Calculated properties

Compound, Space group, Case, Functional, Work function Φ [eV], expt.
nickel (Ni), -, "(111) surface plane, 10.0 Å film", DFT-PBE, 5.06, work function = 5.3 eV ((111) face)
tetragonal ordered In0.5Ga0.5Bi(001) slab, P42/nmc, 4.9 Å film, DFT-PBE, 4.59, -